First-principles data

- PbN3I [#11]: G0W0+BSE reflectivity R(λ = 589 nm) 21.31 %, refractive index at 589 nm 2.715
- SrCaPdNiAs4 [#1], uniaxially strained by +1% along [100]: vdW-DF-cx DOS near E_F (about ±0.4 eV) 0.385 states/eV per atom
- SnZn4S3Se2 [#44]: r2SCAN+SOC atomic volume 23.1 Å3/atom
- WNb2Ge2Si4 [#12]: vdW-DF3-opt1 DOS near E_F (about ±0.2 eV) 0.277 states/eV per atom
- VNbO4 [#35], 120° spiral magnetic order: LDA+U DOS near E_F (about ±0.4 eV) 0.226 states/eV per atom, maximum spin magnetic moment on a single atom 1.754 μB, E − E(FM start) -125.6 meV per V atom
- TiMnTe4 [#12], +1.6% (100) biaxial strain: rev-vdW-DF2 DOS near E_F (about ±0.2 eV) 0.603 states/eV per atom, spin polarization near the Fermi level 19.54 %, maximum spin magnetic moment on a single atom 3.071 μB, strain energy per atom 1.771 meV atom⁻¹, average in-plane stress (tensile positive) 0.694 GPa
- carbon [#227]: r²SCAN density ρ 3.527 g cm⁻³, avg. NN distance r_NN 1.543 Å, a 3.563 Å, min. NN distance for C 1.543 Å [expt.: density = 3.51 g/cm³ (diamond, type IIa), a = 3.567 Å (diamond, 300 K)]
- CsSbH [#12]: TASK (remark: doubtful) electron effective mass m* 1.06 m_0